First-principles data

Crystal & Functional & Remark & Shortest interatomic distance to Cu at the top of the lowest hopping barrier [Å] & Adatom height at the transition state of the easiest hop, relative to the clean surface's outermost atom [Å] & Bader charge at the transition state of the lowest-barrier hop [e] & Magnitude of the adatom's Hirshfeld magnetic moment (spin only) at the easiest hop's transition state [Bohr magnetons] \\
\hline
single W adatom on the Cu(100) surface & r2SCAN+rVV10 & functionals disagree on its spin & 2.41 & 1.89 & 0.23 & 3.87 \\